Simulation summary

Re2WTi (Fm-3m, no. 225) by r2SCAN, with independent particles => film k at 365 nm 2.97, Re(ñ) of the film at 365 nm 3.92
Ag2HgGeTe4 (I-4) by r2SCAN+rVV10 with the gap of HSE06, with independent particles => film k at 365 nm 1.29, Re(ñ) of the film at 365 nm 2.87
AgSi2SbAs2 (Cmc2_1, no. 36) by r2SCAN with the gap of HSE06, with independent particles => film k at 365 nm 2.35, Re(ñ) of the film at 365 nm 3.72
NiCoZrScAs2 (R3m, no. 160) by r2SCAN with the gap of HSE06, with independent particles => film k at 365 nm 2.38, Re(ñ) of the film at 365 nm 4.09